DFT results

When LiCaAlF6 (LiCAF) ((0001) plane strained biaxially by -1%) is calculated with DFT-PBE, the mean electron mass is 0.59 m_e.
When Mg2ZnS3 [P3m1] is calculated with MACE-MPA-0 (machine-learned potential), the bulk modulus is 60 GPa.
When the Ta-W-Mo compound TaWMo2 [P2/m, monoclinic] is calculated with RPBE, the transverse speed of sound in a polycrystal is 2.825 km/s and the elastic Debye temperature is 368.1 K.
When W2V2S7Te [P3m1, trigonal] is calculated with DFT (LDA) (remark: doubtful: it includes the strain energy of another functional's geometry), the energy of formation is -0.89 eV/atom.
We ran DFT-PBE on GaIn5N6 (gallium indium nitride) [P3m1, trigonal] ((11-20) plane strained biaxially by +3%) and found that its energy relative to the unstrained cell is 18.79 meV/atom and its mean in-plane stress, positive in tension is 6.591 GPa.
When LaAgO3 (lanthanum silver oxide) [Pm-3m, cubic] is calculated with LAK (remark: doubtful: it includes the strain energy of another functional's geometry), the energy relative to the R-3c structure is 191.8 meV/atom.
We ran PBE+D3(BJ) on Pb5C4Ge [R3m, rhombohedral] (under an applied pressure of 6 GPa) and found that its density of states within about 0.2 eV of the Fermi level is 0.193 states/eV per atom.
We ran LDA (VWN) on a free-standing 2D crystal of FeBr2 (iron bromide) (+2% in-plane biaxial strain) and found that its density of states within about 0.2 eV of the Fermi level is 1.054 states/eV per atom, its spin polarisation near the Fermi level is -100 % and its largest spin moment on one atom is 3.441 μB.
When HfZr2TiSi4 (hafnium zirconium titanium silicide) [Pm, monoclinic] ((001) plane strained biaxially by -3%) is calculated with DFT-r2SCAN, the longest distance from Zr to its first shell of neighbours is 2.929 Å and the strain normal to the (001) plane is 1.621 %.
When PdRu3SiGe3 [Pm] is calculated with SevenNet-0 (machine-learned potential), the bulk modulus is 135 GPa.
We ran DFT-PBEsol on RuCoSi2Sb2 [R3m, rhombohedral] ((0001) plane strained biaxially by -1%) and found that its strain normal to the (0001) plane is 1.918 %.
When ScInN2 (scandium indium nitride) [R-3m, rhombohedral] (under an applied pressure of 6 GPa) is calculated with DFT-PBE, the calculated band gap is 1.90 eV.
When Cu is calculated with DFT-PBE, the elastic constant C44 is 77.81 GPa. Experimentally, it has a C44 of 75.3 GPa (cubic, single crystal, 298 K, adiabatic).
We ran DFT-PBEsol on WAs [I41md] and found that its energy of formation is 0.12 eV/atom.
We ran DFT-HSE06 on a free-standing 2D crystal of TiSSe (remark: doubtful: this k-mesh is coarse for a metal) and found that its work function is 5.16 eV.
We ran GW (G0W0 from PBE) on Sb2Se2Te [R3m, rhombohedral] (remark: doubtful: the step to a band edge, which was taken from another method's bands, may not hold here) and found that its calculated smallest direct gap is 0.245 eV.